Os3Se8 [R-3] was studied in r²SCAN, where its atomic volume equals 19.9 A^3/atom.